DFT results

At the DFT-r2SCAN level, Ni substituting for Al at the Σ3 (111)[1$\bar{1}$0] symmetric tilt grain boundary in RhAl with the CsCl structure (solute on the roomiest Al site, 0.61 nm² of boundary per solute atom) (remark: not checked against measurements) shows an E$_{seg}$ vs. substitutional solute in bulk RhAl (E$_{seg}$ < 0: segregation favored) of -0.29 eV.